mercury(II) selenide (HgSe) (space group P42/mnm), In_{Hg}, 1 in 16 by SCAN+rVV10 (remark: doubtful: it includes the strain energy of another functional's geometry) → substitution energy -0.51 eV
Fe5Co3 (space group R-3m), Al substituting for Fe (next to 5 Co and 3 Fe), 1 in 20 by PET-OMat-S (machine-learned potential) → substitution energy -0.98 eV
V3Mo (space group Fm-3m), W_{Mo}, 1 in 8 by r2SCAN+D3(BJ) → substitution energy 0.09 eV
TiRuPtAl (space group P4mm), Nb_{Ti}, 1 in 8 by HSE06 (remark: doubtful: it includes the strain energy of another functional's geometry) → substitution energy 1.62 eV
Al4N3P (space group Pm), O_{N} (site 2 of 3), 1 in 12 by PBEsol → substitution energy -0.72 eV
Cu2Sn (space group P4/nmm), Ga_{Sn}, 1 in 8 by r2SCAN+SOC → substitution energy 0.09 eV
Sc7CoCl12 (space group R-3), Ti substituting for Sc (next to 5 Cl and 1 Co), 1 in 14 by vdW-DF2 (remark: doubtful: it includes the strain energy of another functional's geometry) → substitution energy 1.23 eV
Ca2AuAg (space group Fm-3m), Cu substituting for Au, 1 in 8 by LDA (remark: doubtful: it includes the strain energy of another functional's geometry) → substitution energy 1.64 eV
MgZn2WO6 (space group R3), In_{Zn} (3-fold site), 1 in 8 by r2SCAN → substitution energy 1.05 eV
omega-titanium, Sc_{Ti} (14-fold site), 1 in 36 by PBEsol → substitution energy 0.22 eV
Rb3LaCl6 (space group R-3), Hf_{La}, 1 in 4 by r2SCAN → substitution energy 3.39 eV
strontium aluminum niobate (Sr2AlNbO6) (space group Fm-3m), Ni_{Nb}, 1 in 4 by TM (remark: doubtful: it includes the strain energy of another functional's geometry) → substitution energy 9.17 eV